DFT results

Task: estimate the DFT-LDA result for a parallel bilayer of H-MoTe2 in AbA AbA stacking (ε$_{xx}$ = ε$_{yy}$ = -1%, atomic planes listed from the bottom, A/B/C for anions and a/b/c for cations) (remark: not checked against measurements).
Answer: total energy referenced to the AbA BcB-stacked structure 84.58 meV per unit cell and interlayer distance between facing atomic planes 4.209 Å